DFT results

Formula; Symmetry; System; Functional; Result
AgCu₃; I4/mmm, tetragonal; with the lattice vectors of Pd₃Ag; GGA-PBEsol; "phonon-limited in-plane resistivity ρab at 300 K 4.673 μΩ·cm; c-axis electron-phonon resistivity at 300 K 4.525 μΩ·cm; EPC constant λ 0.291; mean free path of electrons at 300 K 17.91 nm"
GaPd₃Ba₂; Pmm2, orthorhombic; -; r²SCAN; calculated band-gap energy 0.00 eV
anti-CdI2-type Ti₂O; -; -; AM05; density of states within about 0.4 eV of the Fermi energy 0.433 states/eV per atom
MoNbTiSi₅; P4/mmm, tetragonal; -; HSE; volume per atom 14.4 Å3/atom
AlAsSe₃; C2/m, monoclinic; -; r2SCAN+D3(BJ); lowest optical phonon frequency at Γ (imaginary shown as negative) 39.46 1/cm
Mo3V; Cmcm; -; HSE; density of states within about 0.2 eV of the Fermi energy 0.364 states/eV per atom
Ti₆O; Cmmm, orthorhombic; -; revTPSS; ΔHf -0.83 eV per atom
Mo₂CP; P6₃/mmc, hexagonal; -; GGA-PBEsol; volume per atom 12.3 Å3/atom
WNb₂; P3̄m1, trigonal; -; DFT-LDA; density of states within about 0.4 eV of the Fermi energy 0.967 states/eV per atom
monoclinic As₂Te₃; -; (001) biaxial strain, ε∥ = +2%, ε⊥ = 0; PET-MAD-S 1.6+D3(BJ) (machine-learned potential); lowest optical phonon frequency at Γ (imaginary shown as negative) 31.78 1/cm
AgIr₂Sc₃; P4/mmm, tetragonal; -; HSE; volume per atom 17.8 Å3/atom
InTi₃; P4/mmm, tetragonal; -; GGA-PBEsol; "density of states within about 0.2 eV of the Fermi energy 1.687 states/eV per atom; Fermi-surface average of vF 1.925 10⁵ m/s; unscreened plasma energy averaged over polarisation directions 3.435 eV; Drude plasma frequency for light polarized in the basal plane 3.885 eV; Drude ħω_p (c-axis component) 2.282 eV; ρ0λ averaged over transport directions 10.23 10⁻¹⁶ Ω m²"